Computed values

SnSi3 in P-4m2 was studied in PBEsol, where its D_calc equals 3.624 g/cm^3, its average nearest-neighbor distance equals 2.434 Å, its lattice parameter a equals 4.026 Å, its c lattice constant equals 5.737 Å and its Sn-site bond length averaged over the 4 nearest neighbours equals 2.556 Å.
Ba5Cl2Br8 in P4/n was studied in PBEsol, where its εs equals 8.6.
Within r2SCAN, WC-type molybdenum mononitride is found to have a lowest optical phonon frequency at Γ (imaginary shown as negative) of 494.8 cm⁻¹.
Within GLLB-SC, ZrO2 in P42/nmc (+1.12% shear strain between [110] and [001]) is found to have a CBM effective mass of 1.03 m₀.
Within r2SCAN+D3(BJ)-ATM, rutile iridium dioxide is found to have a K0 of 303 GPa.
Within GFN1-xTB (tight binding), Ti3HfS8 in Cm (remark: doubtful: it relaxed to a cell whose proportions differ from the given one's by over 8%) is found to have a lowest optical phonon frequency at Γ (imaginary shown as negative) of -74.61 cm⁻¹.
Within PBE, cubic perovskite CaMoO3 in Pm-3m (remark: without LO-TO splitting) is found to have an ω_max(Γ) of 651 cm⁻¹.
Within SevenNet-0 (machine-learned potential), FeMnCa2Si2 in P-4m2 ([001], [100] shear strain component = +2.25%) is found to have a ΔE vs. the undeformed cell of 0.952 meV per atom and a shear stress component of 0.689 GPa.
TiHf2SiO8 in I-4m2 was studied in PBEsol, where its CBM effective mass equals 1.67 m₀.
WSSe in P-6m2 was studied in rev-vdW-DF2, where its atomic volume equals 19.2 A^3/atom.
Within GW (G0W0@PBE), cubic BaTiO3 in Pm-3m (+2.4% biaxial strain in the (110) plane) is found to have a calculated band gap Eg of 2.77 eV. In experiments on unstrained BaTiO3 (Pm-3m), the band gap is 3.41 eV (thermal gap from high-temperature equilibrium conductivity (above 600 C), conductivity minimum vs PO2).
ZnAgMn2 in P4/mmm was studied in SevenNet-0 (machine-learned potential) (remark: doubtful: it relaxed to a cell whose proportions differ from the given one's by over 8%), where its formation enthalpy equals 0.16 eV/atom.
Within PET-OMat-S (machine-learned potential), bcc elemental rubidium is found to have a G_Hill of 0.60 GPa, a Hill-averaged Young's modulus of 1.72 GPa, a C11 of 4.14 GPa, a C12 of 3.63 GPa, a C44 of 1.06 GPa and a Poisson's ratio (Voigt–Reuss–Hill average) of 0.425. When it is measured, the shear modulus is 0.91 GPa (bcc, 298 K), the Young's modulus is 2.35 GPa (bcc, 298 K), the C11 is 2.96 GPa (bcc), the C12 is 2.44 GPa (bcc), the C44 is 1.71 GPa (cubic, single crystal, 170 K) and the Poisson's ratio is 0.3 (bcc).
Within r2SCAN, a nanosheet of gallium monosulfide (in the GaSe lattice) is found to have a lowest optical phonon frequency at Γ (imaginary shown as negative) of 71.90 cm⁻¹.
Ru4GeSi3 in R3 was studied in vdW-DF-C09 (remark: doubtful: it includes the strain energy of another functional's geometry), where its formation enthalpy equals -0.51 eV/atom.
Within rigid-ion Morse (force field), CoMgGeO4 in Imma is found to have a K0 of 159 GPa.